Calculated properties

monoclinic HfO$_2$, Ti$_\text{i}$ center, total magnetization (μB): 1 for q = +1, 0 for q = 0 by r2SCAN (remark: the spin is unsure; such energies were too low in their lab check) => E$_{abs}$ for electron photoemission to the conduction band from q = 0 (vertical) 1.26 eV
InGaZnO$_4$ (P2/m), V$_\text{O}$-Al$_\text{Ga}$, with an ordered cation distribution, O site with local environment 2 Ga + 2 Zn, mean neighbour distance 1.99 Å, net spin moment 1 μB when the charge is +1 and 0 μB when it is 0, in a metastable geometry when it is +1 by HISS (remark: one charge is never the lowest (negative U); the pair isn't bound at some charges; such values missed their lab check) => E$_{abs}$ for electron photoemission to the conduction band from q = 0 (vertical) 2.64 eV, vertical emission energy for recombination of a valence band hole with the defect in charge state 0 1.41 eV